DFT results

| Formula | Method | Remark | Ea from the adsorbed reactant [eV] |
|---|---|---|---|
| dissociation step *CCHCHCHC → *CHCHC + *CHC on the (0001) facet of Ru | optB88-vdW//rev-vdW-DF2 | the same calculation in rev-vdW-DF2 missed its lab check | 1.79 |
| CO₂* → CO* + O* on Al/Ir-terminated IrAl(110) | RPBE//rev-vdW-DF2 | the reactant is unbound in this method, so this means little | 0.17 |
| elementary step OSiO* + * → SiO* + O* on Mo(110) | rev-vdW-DF2 | this method missed its lab check | 0.18 |
| elementary step cyclo[CCCH₂CH₂CCCH₂CH₂]* → cyclo[CCCH₂CH₂CCCH₂CH]* + H* on the Ir(211) surface | optB88-vdW//rev-vdW-DF2 | the same calculation in rev-vdW-DF2 missed its lab check | 0.66 |